Compound	Space group	Theory	Result
Sr2ZrF8	No. 12	r2SCAN	avg. Bader vol. (Sr) 15.9 Å^3; avg. Bader vol. (Zr) 9.6 Å^3; avg. Bader vol. (F) 13.2 Å^3
K2BaOsO4	No. 119	HSE06	highest Os on-site moment magnitude within atom-centered spheres 0.83 μ_B; highest O on-site moment magnitude within atom-centered spheres 0.14 μ_B
La2CuZn16	No. 160	r2SCAN	nearest-neighbour spacing d(Zn–Zn) 2.56 Å; closest Cu–Zn contact distance 2.57 Å; closest La–Cu contact distance 3.15 Å; closest La–Zn contact distance 3.18 Å
Rh2HfGa	P4/mmm	r2SCAN	Drude plasma energy ħΩ_p 4.40 eV; r.m.s. Fermi speed 5.69 ×10⁵ m/s; ρ·λ 14.8 ×10⁻¹⁶ Ω m²; plasma frequency along the direction where it is lowest 2.87 eV; ω_p,max 6.45 eV; product of bulk resistivity and mean free path (ρ_0λ) along the optimal axis 7.34 ×10⁻¹⁶ Ω m²
La15MgIn4	No. 123	r2SCAN	J_s 0.040 T; spin polarization at E_F 11 %
Ir3Te4Se2	No. 12	r2SCAN	avg. Bader vol. (Ir) 19.7 Å^3; avg. Bader vol. (Te) 25.6 Å^3; avg. Bader vol. (Se) 21.7 Å^3
Sc6As2PTe3	No. 12	r2SCAN	electric field gradient V_zz at As 0.63 ×10²¹ V/m²; asymmetry parameter of the electric field gradient at As 0.57; As quadrupolar coupling constant C_Q (absolute value) 4.76 MHz; maximum arsenic nuclear quadrupole resonance (NQR) frequency 2.50 MHz; electric field gradient V_zz at P -0.44 ×10²¹ V/m²; asymmetry parameter of the electric field gradient at P 0.15
green phase Y211	-	r2SCAN	slope of E_g versus pressure 1.2 meV/GPa; calculated band gap volume deformation potential -0.16 eV; calculated direct band gap deformation potential ∂E_g,dir/∂ln V -0.15 eV; volume dependence of the magnetic moment, ∂ln m/∂ln V 0.04; hydrostatic bulk modulus 131 GPa